DFT results

We ran HSE06 on CsK2Tl2H5 (C2/m) and found that its computed band gap is 0.92 eV.
When Hf2MoIn (P4/mmm) is calculated with PBEsol, the bulk elastic modulus is 134 GPa.
When rock-salt SrTe (Fm-3m) is calculated with PBEsol, the mean atomic volume is 36.0 Å^3/atom.
When Mn3ReGa4Si4 (I4mm) is calculated with PBEsol (remark: doubtful: the gap is so narrow that the bands may be crossed or inverted), the computed band gap is 0.14 eV.